According to PBE, ZrSnSe₄ in P2/m, monoclinic (ε_biax = -1.5% in the (100) plane) (remark: doubtful: the k-mesh, or the interpolation on it, may be too coarse) has a DOS within ~0.2 eV of EF of 0.239 states/eV per atom.
At the LAK level, HfZrN2 in P4/mmm (+1% uniaxial strain along [100]) shows a DOS within ~0.2 eV of EF of 0.314 states/eV per atom, a mean Fermi speed of 10.02 10⁵ m/s, an E_strained − E_unstrained of 1.174 meV/atom and a uniaxial stress (+ tensile, − compressive) of 3.315 GPa.
According to optB88-vdW, Sr₂MnCoO₆ in Fm3̄m, cubic has a DOS within ~0.2 eV of EF of 0.764 states/eV per atom, a spin polarization near the Fermi level of -12.73 % and a largest local magnetic moment (spin contribution) of 2.624 μ_B.
According to PBE, AuCu3-type ScIn₃ in Pm3̄m, cubic has a DOS within ~0.2 eV of EF of 0.524 states/eV per atom, an isotropic shear modulus μ (Hill approximation) of 21.90 GPa, a Hill Young's modulus EH of 58.08 GPa, a C11 of 86.76 GPa, a C12 of 40.12 GPa and a C44 of 21.00 GPa.
According to PBE, MnPtAgPb in F4̄3m, cubic has a DOS within ~0.2 eV of EF of 0.397 states/eV per atom, a mean Fermi speed of 6.322 10⁵ m/s, a spin polarization near the Fermi level of -21.67 % and a largest local magnetic moment (spin contribution) of 4.375 μ_B.
At the PBEsol level, BiRuAl₂O₆ in R3, rhombohedral (same cell size and shape as BiRuFe₂O₆) shows a DOS within ~0.2 eV of EF of 0.454 states/eV per atom, a spin polarization near the Fermi level of -96.86 % and a largest local magnetic moment (spin contribution) of 0.804 μ_B.
According to r2SCAN, ferrous sulfide in Pnma, orthorhombic has a DOS within ~0.2 eV of EF of 0.623 states/eV per atom.
At the LDA level, NiAs-type chromium monotelluride shows a DOS within ~0.2 eV of EF of 0.737 states/eV per atom, a mean Fermi speed of 3.751 10⁵ m/s, a spin polarization near the Fermi level of 37.77 % and a largest local magnetic moment (spin contribution) of 3.377 μ_B. Experiment gives CrTe (P63/mmc) an ordered moment of 2.45 μB (NiAs type, for Cr).
At the rev-vdW-DF2 level, PtReSe₄ in P3m1, trigonal shows a DOS within ~0.2 eV of EF of 0.549 states/eV per atom, a spin polarization near the Fermi level of 77.55 % and a largest local magnetic moment (spin contribution) of 0.847 μ_B.
According to LAK, VPtTe4 in P2/m has a DOS within ~0.2 eV of EF of 0.398 states/eV per atom, a spin polarization near the Fermi level of 18.20 % and a largest local magnetic moment (spin contribution) of 1.861 μ_B.
At the r2SCAN level, RuCuAl₂ in P4/mmm, tetragonal (ε_biax = -3% in the (100) plane) shows a DOS within ~0.2 eV of EF of 0.263 states/eV per atom, a mean Fermi speed of 7.383 10⁵ m/s, an E_strained − E_unstrained of 21.09 meV/atom and a direction-averaged in-plane stress σip (positive for tension) of -8.969 GPa.
According to PBE, ScAlTe2H2 in Pmm2 (at 8 GPa) (remark: doubtful: it relaxed to a cell whose proportions differ from the given one's by over 8%) has a DOS within ~0.2 eV of EF of 0.195 states/eV per atom.